r2SCAN+rVV10 gives P63/mmc Ho (10-10) grown on P4/nmm BaHfN2 (001) a shortest interatomic distance across the interface of 2.23 Å and an interface dipole (ID) of 3.08 eV.
r2SCAN+rVV10 gives Fm-3m PbS (100) grown on P6222 CrSi2 (10-10) a shortest interatomic distance across the interface of 2.23 Å.